DFT results

Formula & Symmetry & System & Method & Result \\
\hline
YCo$_2$Ge$_2$ & Fmmm, no. 69 & - & LAK & density of electronic states g(E) within roughly 0.4 eV on either side of the Fermi level 0.495 states/eV per atom \\
ZrAuZnSn & Pmmm & - & DFT (PBEsol) & density of electronic states g(E) within roughly 0.2 eV on either side of the Fermi level 0.353 states/eV per atom; Fermi velocity averaged over the Fermi surface 6.240 10⁵ m/s; G$_{VRH}$ 53.74 GPa; E$_{Hill}$ 140.5 GPa; ħω_p (directional average) 4.726 eV; directionally averaged resistivity–mean free path product 15.94 10⁻¹⁶ Ω m² \\
MgBeGe2P4 & I-4 & -2% biaxial strain in the (110) plane & DFT (PBEsol) & volume per atom 19.0 Å^3/atom \\
MnAu$_4$ & I4/m, no. 87 & using the TiAu$_4$ cell parameters & PBEsol+DMFT & calculated band-gap energy 0.00 eV \\
Sr$_5$MgS$_6$ & C2/m, no. 12 & - & PET-OMat-S (machine-learned potential) & lowest zone-centre optic mode frequency (negative when imaginary) 80.17 cm-1 \\
ordered Sn$_{0.5}$Ge$_{0.5}$O$_2$ & Pmmm, no. 47 & +1.5% axial strain in the [100] direction & TASK & calculated band-gap energy 2.28 eV \\
Rb$_2$KTlI$_4$ & P2/m, no. 10 & -1.2% axial strain in the [100] direction & PET-MAD-S 1.6 (machine-learned potential) & volume per atom 47.1 Å^3/atom \\
HfZr2SiO8 & I-42m & - & SevenNet-0 (machine-learned potential) & volume per atom 10.9 Å^3/atom \\
YScCu$_2$Ga$_2$ & P$\bar{3}$m1, no. 164 & - & r2SCAN meta-GGA & ρ$_{0λ}$ along c 18.24 10⁻¹⁶ Ω m² \\
ordered In$_{0.25}$Ga$_{0.75}$Te$_{0.5}$Se$_{0.5}$ & R3m, no. 160 & +0.5% biaxial strain parallel to (0001) & rVV10 & lowest zone-centre optic mode frequency (negative when imaginary) 19.75 cm-1 \\
TaRh$_2$B$_4$ & Immm, no. 71 & +0.75% axial strain in the [001] direction & DFT (PBEsol) & calculated band-gap energy 0.00 eV \\
BeCu$_2$SnTe$_4$ & I$\bar{4}$, no. 82 & -0.8% axial strain in the [100] direction & DFT (PBEsol) & calculated band-gap energy 0.00 eV \\